Task: estimate the DFT (r2SCAN) result for BaSnS3 in C2/m.
Answer: electron effective mass 0.78 m_e

Q: What does DFT (r2SCAN) give for SnSi₅ in Imm2 (remark: doubtful)?
A: The electron effective mass is 0.26 m_e.